| compound | symmetry | method | remark | excess enthalpy over a mechanical mixture of C2/m As₂OS₂ and C2/m As₂OSe₂ [meV per atom] |
|---|---|---|---|---|
| As4O2SeS3 | Cm | r2SCAN+rVV10 | doubtful: it includes the strain energy of another functional's geometry | 6.414 |